Within r2SCAN+rVV10, a surface Si atom (bonded to F and 3 O, and to N of the adsorbate; 1.4 Å below the adsorbate-free surface's top heavy atom) beside intact adsorbed 1,2,4-triazole on F/a-SiO2 at 4.1 F atoms nm⁻² (adsorbed at a surface density of 0.69 × 10¹⁴ per cm²) (remark: one small patch, and a learned potential made the glass; the surface is metastable, as it has a lower form) is found to have a bond distance R(Si–F) of 1.60 Å, a minimum Si–O bond length of 1.66 Å, a longest Si–O bond of 1.68 Å and a length of the Si-N bond to the adsorbed species of 2.03 Å.